crystal	space group	method	remark	enthalpy of formation [eV/atom]
BiSb3Se2Te4	Pm	PBEsol+D3	doubtful: it includes the strain energy of another functional's geometry	-0.23